Computed values

* Mo₂S₃Se (R3m), biaxially strained by -3% in the (0001) plane: PBE+D3(BJ) lattice parameter along the a axis 3.089 angstrom, lattice constant c 36.99 angstrom, density 5.983 g/cm3, mean NN distance 2.403 angstrom, minimum distance from S to its nearest neighbors 2.377 angstrom, longest S bond length in the first coordination shell 2.387 angstrom
* YAg₄In (F4̄3m), (001)-plane biaxial strain: -1.5%, cell clamped out of plane: PET-MAD-S 1.6 (machine-learned potential) strain energy per atom 5.418 meV per atom, average of the two in-plane principal stresses (tension taken as positive) -2.974 GPa
* H₂SeO₃ (P1): GW (G0W0 from PBE) theoretical band gap Eg 6.8 eV
* Cs₂PtCl₆ (Fm3̄m), -1.5% axial strain in the [001] direction: PBE lowest ω_opt(Γ) (< 0 if imaginary) 41.62 1/cm, one-third of the trace of the high-frequency dielectric tensor 2.936, mean long-wavelength refractive index 1.713, birefringence (ne − no) 0.000 [lab value: unstrained Cs2PtCl6 (cubic I1_1, Fm-3m): refractive index = 1.757 (at 589 nm)]
* Fe7Pd (Cmmm), +2% uniaxial strain along [100], other dimensions held: PBEsol theoretical band gap Eg 0.0 eV
* Fe (Fm3̄m): RPBE (remark: doubtful) density of electronic states g(E) within roughly 0.2 eV on either side of the Fermi level 1.796 states/eV per atom, average vF 3.439 10⁵ m/s, shear modulus (VRH average) 165.9 GPa, isotropic Young's modulus in the Voigt–Reuss–Hill (VRH) scheme 411.7 GPa, elastic stiffness coefficient c11 400.6 GPa, elastic stiffness coefficient c12 196.5 GPa [lab value: Fe (Im-3m): shear modulus = 81.6 GPa (293 K, soft); Fe (α, Im-3m): Young's modulus = 210 GPa (293 K)]
* Sb₂SeTe₂, 2D sheet, uniaxial strain εxx = +1.5%, x ∥ shortest lattice vector: r²SCAN mean NN distance 2.948 angstrom, geometric thickness (center to center of the outermost atoms) 7.213 angstrom, minimum distance from Sb to its nearest neighbors 2.797 angstrom, longest Sb bond length in the first coordination shell 3.186 angstrom, in-plane lateral strain -0.467 %
* W₃MoO₁₂ (P4mm), biaxially strained by +0.75% in the (001) plane: PET-MAD-S 1.6 (machine-learned potential) strain energy per atom 1.819 meV per atom, average of the two in-plane principal stresses (tension taken as positive) 2.784 GPa
* L11 NiCu, biaxially strained by -1.2% in the (0001) plane: LDA (remark: doubtful) density of electronic states g(E) within roughly 0.2 eV on either side of the Fermi level 0.815 states/eV per atom, largest local magnetic moment (spin contribution) 0.000 μB
* Ge2ScGaS5 (P3m1): rev-vdW-DF2 atomic volume 20 Å^3/atom
* SbVAs2Cl2 (P3m1): PBE+D3(BJ) atomic volume 21 Å^3/atom
* Fe3Co3Pd2Ni4 (Cm), +3.6% uniaxial strain along [100]: SevenNet-l3i5 (machine-learned potential) atomic volume 12 Å^3/atom
* VWGeSi₃ (Amm2): PBE E_f -0.3 eV per atom
* anatase TiO₂: GLLB-SC theoretical band gap Eg 4.2 eV [lab value: band gap = 3.3 eV (anatase, approximate value)]
* TaS2, sheet: r²SCAN density of electronic states g(E) within roughly 0.2 eV on either side of the Fermi level 0.738 states/eV per atom, average in-plane Young's modulus of the sheet 112.3 N/m
* cubic perovskite SrTaO₃ (Pm3̄m): PBE K0 183 GPa